DFT-PBEsol predicts that Ga substituting for Ge (site 1 of 3) in Ge3Si3C4 [Imm2] (1 in 15) (remark: doubtful: it relaxed to a cell whose proportions differ from the given one's by over 8%) has a substitution energy of -0.79 eV.

r2SCAN+D3(BJ) predicts that trigonal Hf3ZrSe3Te5 [P3m1, #156] has a lattice constant a of 3.895 Å and a lattice constant c of 26.28 Å.